First-principles data

ωB97M-V//ωB97X-D3(BJ) run on loss of Br⁻ from gaseous AlOBr⁻ to give AlO (remark: not checked against measurements) finished: 0 K dissociation energy = 2.09 eV
ωB97M-V//ωB97X-D3(BJ) run on the gas-phase dissociation ZrOBr⁻ → ZrO + Br⁻ (remark: not checked against measurements; spin-contaminated; a ground state's spin is unsure) finished: 0 K dissociation energy = 2.44 eV
ωB97M-V//ωB97X-D3(BJ) run on anion dissociation (PFCl2⁻ → PFCl⁻ + Cl, gas phase) (remark: not checked against measurements) finished: 0 K dissociation energy = 3.37 eV
ωB97M-V//ωB97X-D3(BJ) run on dissociation of gas-phase SnHF2⁺ into SnF2⁺ and H (remark: not checked against measurements) finished: 0 K dissociation energy = 2.94 eV